Computed values

1. Ba3Bi2 (I-42d): HSE06 theoretical bandgap 0.33 eV